Calculated properties

| Crystal | Space group | Theory | Enthalpy of formation [eV/atom] |
|---|---|---|---|
| Cu2 I6 Te1 | R-3 | optB88-vdW | -0.5 |